Computed values

crystal	system	theory	remark	result
amorphous InGaZnO4 of low density (4.75 g/cm³)	O atom (bonded to 2 In and 1 Zn; 3.24 Å from the defect) at two interstitial H from a split H2 (charge 0; as one H on metal and a hydroxyl; the metals nearest to either H are In at 1.7 Å, Zn at 2.4 Å, Zn at 2.4 Å, In at 2.8 Å and Zn at 3.4 Å)	r2SCAN	such values missed their lab check; a learned potential made the glass; the structure isn't a minimum in HSE06	C_Q(¹⁷O) 4.62 MHz; η_Q 0.68
non-crystalline In-Zn oxide of metal composition In:Zn = 2:1	O atom (bonded to 4 In; to 3 In and 1 Zn without the defect; 3.45 Å from the defect) at an O vacancy holding one H (charge -1; as H on metal; the missing O was bonded to 2 In and 1 Zn; nearest metals In at 1.4 Å, In at 2.0 Å, Zn at 3.1 Å, Zn at 3.2 Å and In at 3.7 Å)	LAK on r2SCAN geometries	such values missed their lab check; a learned potential made the glass; metals trap two of the electrons, and in HSE06 such forms are almost never as stable as charge +1; includes a lasting rearrangement of the glass; the sign means little, as η is near 1	C_Q(¹⁷O) -2.07 MHz
non-crystalline In–Ga–Zn oxide with [In]:[Ga]:[Zn] = 1:4:1	O atom (bonded to 1 In and 2 Ga; to 2 Ga and 1 Zn without the defect; 2.50 Å from the defect) at an O vacancy holding one H (charge +1; as H on metal; the missing O was bonded to 1 In and 2 Ga; nearest metals Ga at 2.0 Å, In at 2.1 Å, Ga at 2.2 Å, Ga at 3.1 Å and In at 3.6 Å)	LAK on r2SCAN geometries	such values missed their lab check; a learned potential made the glass	C_Q(¹⁷O) -4.04 MHz
non-crystalline In–Ga–Zn oxide with [In]:[Ga]:[Zn] = 3:1:1	O atom (bonded to 2 In and 1 Ga; 2.80 Å from the defect) at an O vacancy holding one H (charge +1; as H on metal; the missing O was bonded to 3 In and 1 Zn; nearest metals In at 2.1 Å, In at 2.2 Å, Zn at 2.2 Å, In at 2.4 Å and Ga at 2.9 Å)	r2SCAN	such values missed their lab check; a learned potential made the glass	C_Q(¹⁷O) 5.90 MHz; η_Q 0.33
amorphous In-Zn oxide (In:Zn = 1:2)	O atom (bonded to 4 Zn; 3.05 Å from the defect) at interstitial H (charge -1; as a hydroxyl; nearest metals Zn at 2.2 Å, Zn at 2.4 Å, Zn at 2.5 Å, Zn at 2.5 Å and Zn at 2.6 Å)	LAK on r2SCAN geometries	such values missed their lab check; a learned potential made the glass; it may ionize in a larger cell; metals trap two of the electrons, and in HSE06 such forms are almost never as stable as charge +1; includes a lasting rearrangement of the glass	C_Q(¹⁷O) 1.90 MHz
non-crystalline In–Ga–Zn oxide with [In]:[Ga]:[Zn] = 2:1:3	O atom (bonded to 1 In, 1 Ga and 2 Zn; 3.80 Å from the defect) at interstitial H (charge +1; as a hydroxyl; nearest metals Zn at 2.3 Å, Ga at 2.5 Å, Ga at 2.6 Å, In at 2.6 Å and In at 2.9 Å)	LAK on r2SCAN geometries	such values missed their lab check; a learned potential made the glass	C_Q(¹⁷O) 2.27 MHz
non-crystalline In-Zn oxide of metal composition In:Zn = 5:1	O atom (neighbours In at 2.12 Å (which has 5 O), In at 2.13 Å (5 O), Zn at 2.21 Å (5 O), In at 2.36 Å (6 O); 2.03 Å from the defect) at an O vacancy holding one H (charge +1; as H on metal; the missing O was bonded to 4 In; nearest metals In at 2.0 Å, In at 2.3 Å, In at 2.5 Å, In at 2.9 Å and Zn at 3.4 Å)	r2SCAN	such values missed their lab check; a learned potential made the glass	C_Q(¹⁷O) 3.30 MHz; η_Q 0.81
non-crystalline Ga-Zn oxide of metal composition Ga:Zn = 2:1	O atom (bonded to 2 Ga and 2 Zn at 1.99 to 2.13 Å), defect-free, quenched sample 4	r2SCAN with semicore states	such values missed their lab check; a learned potential made the glass	C_Q(¹⁷O) 2.30 MHz
non-crystalline In–Ga–Zn oxide with [In]:[Ga]:[Zn] = 1:3:2	O atom (bonded to 3 Ga; 3.63 Å from the defect) at interstitial H (charge +1; as a hydroxyl; nearest metals Ga at 2.4 Å, Zn at 2.6 Å, In at 3.0 Å, Ga at 3.1 Å and Zn at 3.3 Å)	HSE06 on r2SCAN geometries	such values missed their lab check; a learned potential made the glass	C_Q(¹⁷O) 6.03 MHz
amorphous In-Ga oxide (In:Ga = 2:1)	O atom (bonded to 2 In and 1 Ga; to 3 In and 1 Ga without the defect; 2.72 Å from the defect) at an O vacancy (charge +2; the missing O was bonded to 4 In; nearest metals In at 2.2 Å, In at 2.4 Å, In at 2.6 Å, In at 2.7 Å and In at 3.5 Å)	r2SCAN	such values missed their lab check; a learned potential made the glass	C_Q(¹⁷O) -3.62 MHz; η_Q 0.87
amorphous In-Ga oxide (In:Ga = 1:2)	O atom (bonded to 3 In; 2.54 Å from the defect) at interstitial H (charge -1; as H on metal; nearest metals Ga at 1.8 Å, In at 2.1 Å, In at 2.4 Å, In at 3.3 Å and Ga at 3.5 Å)	LAK on r2SCAN geometries	such values missed their lab check; a learned potential made the glass; usually not the lowest form at this charge; includes a lasting rearrangement of the glass	C_Q(¹⁷O) 4.94 MHz
non-crystalline In-Zn oxide of metal composition In:Zn = 1:3	O atom (bonded to 1 In and 2 Zn; 3.47 Å from the defect) at an O vacancy holding one H (charge -1; as H on metal; the missing O was bonded to 1 In and 3 Zn; nearest metals Zn at 1.5 Å, Zn at 1.9 Å, In at 2.2 Å, Zn at 2.7 Å and Zn at 2.9 Å)	r2SCAN	such values missed their lab check; a learned potential made the glass; it may ionize in a larger cell; metals trap two of the electrons, and in HSE06 such forms are almost never as stable as charge +1	C_Q(¹⁷O) 4.36 MHz; η_Q 0.61
non-crystalline In–Ga–Zn oxide with [In]:[Ga]:[Zn] = 3:2:1	O atom (bonded to 2 In, 1 Ga and 1 Zn at 1.90 to 2.21 Å), defect-free, quenched sample 3	r2SCAN with semicore states	such values missed their lab check; a learned potential made the glass	C_Q(¹⁷O) 2.67 MHz
non-crystalline In-Zn oxide of metal composition In:Zn = 1:5	O atom (bonded to 4 Zn; 3.76 Å from the defect) at an O vacancy (charge +2; the missing O was bonded to 4 Zn; nearest metals Zn at 2.1 Å, Zn at 2.4 Å, Zn at 2.5 Å, Zn at 3.1 Å and Zn at 3.2 Å)	LAK on r2SCAN geometries	such values missed their lab check; a learned potential made the glass; includes a lasting rearrangement of the glass	C_Q(¹⁷O) -2.40 MHz
am-Ga2O3	O atom (bonded to 3 Ga at 1.83 to 2.02 Å), defect-free, quenched sample 6	LAK on r2SCAN geometries	such values missed their lab check; a learned potential made the glass	C_Q(¹⁷O) 5.25 MHz
non-crystalline In–Ga–Zn oxide with [In]:[Ga]:[Zn] = 2:3:1	O atom (bonded to 3 In and 1 Zn; to 4 In without the defect; 3.77 Å from the defect) at an O vacancy (charge +2; the missing O was bonded to 3 In and 1 Ga; nearest metals In at 2.4 Å, In at 2.4 Å, In at 2.5 Å, Ga at 2.6 Å and Ga at 2.6 Å)	HSE06 on r2SCAN geometries	such values missed their lab check; a learned potential made the glass; includes a lasting rearrangement of the glass	C_Q(¹⁷O) 3.53 MHz
non-crystalline In-Zn oxide of metal composition In:Zn = 1:1	O atom (bonded to 2 In and 1 Zn at 1.92 to 2.11 Å), defect-free, quenched sample 5	LAK on r2SCAN geometries	such values missed their lab check; a learned potential made the glass	C_Q(¹⁷O) 3.04 MHz
non-crystalline In–Ga–Zn oxide with [In]:[Ga]:[Zn] = 5:1:3	O atom (bonded to 2 In and 1 Ga at 1.81 to 2.20 Å), defect-free, quenched sample 5	r2SCAN with semicore states	such values missed their lab check; a learned potential made the glass	C_Q(¹⁷O) 5.28 MHz
amorphous In-Ga oxide (In:Ga = 1:5)	O atom (bonded to 3 Ga; 3.06 Å from the defect) at an O vacancy (charge +2; the missing O was bonded to 3 Ga; nearest metals Ga at 1.9 Å, Ga at 2.2 Å, Ga at 2.8 Å, Ga at 3.0 Å and Ga at 3.3 Å)	r2SCAN	such values missed their lab check; a learned potential made the glass; includes a lasting rearrangement of the glass	C_Q(¹⁷O) 4.91 MHz; η_Q 0.33
non-crystalline In–Ga–Zn oxide with [In]:[Ga]:[Zn] = 2:1:1	O atom (bonded to 4 In; 3.11 Å from the defect) at an O vacancy (charge 0; the missing O was bonded to 3 In and 1 Zn; nearest metals Zn at 1.5 Å, In at 2.1 Å, In at 2.1 Å, In at 2.6 Å and In at 3.5 Å)	HSE06 on r2SCAN geometries	such values missed their lab check; a learned potential made the glass; it may ionize in a larger cell; the sign means little, as η is near 1	C_Q(¹⁷O) -2.33 MHz
amorphous In-Ga-Zn oxide (In:Ga:Zn = 5:1:6)	O atom (bonded to 1 In, 1 Ga and 1 Zn; to 2 In, 1 Ga and 1 Zn without the defect; 2.87 Å from the defect) at an O vacancy holding one H (charge +1; as H on metal; the missing O was bonded to 2 In and 2 Zn; nearest metals In at 1.8 Å, In at 2.1 Å, Zn at 2.4 Å, Zn at 2.7 Å and Zn at 2.9 Å)	HSE06 on r2SCAN geometries	such values missed their lab check; a learned potential made the glass; includes a lasting rearrangement of the glass	C_Q(¹⁷O) 4.91 MHz
amorphous Ga-Zn oxide (Ga:Zn = 5:1)	O atom (bonded to 3 Ga; 3.86 Å from the defect) (the lower in coupling of 2 such) at an O vacancy (charge 0; the missing O was bonded to 3 Ga; nearest metals Ga at 1.5 Å, Ga at 1.7 Å, Ga at 2.9 Å, Ga at 3.0 Å and Zn at 3.5 Å)	LAK on r2SCAN geometries	such values missed their lab check; a learned potential made the glass	C_Q(¹⁷O) 4.33 MHz
non-crystalline In-Ga oxide of metal composition In:Ga = 1:1	O atom (bonded to 1 In and 2 Ga at 1.84 to 2.20 Å), defect-free, quenched sample 6	LAK on r2SCAN geometries	such values missed their lab check; a learned potential made the glass	C_Q(¹⁷O) -5.70 MHz
amorphous In-Ga-Zn oxide (In:Ga:Zn = 1:2:1)	O atom (bonded to 2 In and 1 Zn; 2.53 Å from the defect) at interstitial H (charge +1; as a hydroxyl; nearest metals Zn at 2.4 Å, Ga at 2.4 Å, In at 2.6 Å, In at 2.6 Å and In at 2.7 Å)	HSE06 on r2SCAN geometries	such values missed their lab check; a learned potential made the glass	C_Q(¹⁷O) 4.90 MHz
non-crystalline Ga-Zn oxide of metal composition Ga:Zn = 1:2	O atom (bonded to 1 Ga and 3 Zn at 1.86 to 2.09 Å), defect-free, quenched sample 4	LAK on r2SCAN geometries	such values missed their lab check; a learned potential made the glass	C_Q(¹⁷O) -2.67 MHz
non-crystalline In–Ga–Zn oxide with [In]:[Ga]:[Zn] = 10:1:1	O atom (bonded to 3 In at 2.04 to 2.12 Å), defect-free, quenched sample 5	r2SCAN with semicore states	such values missed their lab check; a learned potential made the glass; the sign means little, as η is near 1	C_Q(¹⁷O) 3.35 MHz
amorphous Ga-Zn oxide (Ga:Zn = 1:5)	O atom (bonded to 4 Zn at 1.94 to 2.11 Å), defect-free, quenched sample 7	r2SCAN with semicore states	such values missed their lab check; a learned potential made the glass; the sign means little, as η is near 1	C_Q(¹⁷O) 2.00 MHz